First-principles data

r²SCAN run on AlNi4Si3 [R3, No. 146] finished: formation energy per atom = -0.5 eV per atom
r²SCAN run on Ta2AcO6 [P4/mmm, No. 123] finished: formation energy per atom = -3.3 eV per atom
r²SCANh run on NbInO3 [R3m, No. 160] finished: formation energy per atom = -2.3 eV per atom
r²SCAN run on SnCd3Na2O6 [Fddd, No. 70] finished: formation energy per atom = -1.6 eV per atom
HSE06 run on BaO [P63/mmc, No. 194] finished: formation energy per atom = -2.5 eV per atom [expt.: BaO (Fm-3m): formation enthalpy -553.5 kJ/mol]
r²SCAN+U run on CuO [P4/mbm] finished: formation energy per atom = -0.8 eV per atom [expt.: CuO (tenorite, C2/c): formation enthalpy -157.3 kJ/mol (298 K)]
r²SCAN run on ScAgSe2 [P-3m1, No. 164] finished: formation energy per atom = -1.3 eV per atom
r²SCAN+U run on Ba10HgPtV6O24 [P-6] finished: formation energy per atom = -2.8 eV per atom
r²SCAN+rVV10 run on MgSb2(BF4)2F6 [R3] finished: formation energy per atom = -2.9 eV per atom
HSE06 run on Sn2P2Se6 [R-3, No. 148] finished: formation energy per atom = -0.3 eV per atom
r²SCAN run on Sb3Te [R-3m, No. 166] finished: formation energy per atom = 0.0 eV per atom
r²SCAN run on CoFe2V [F-43m, No. 216] finished: formation energy per atom = -0.1 eV per atom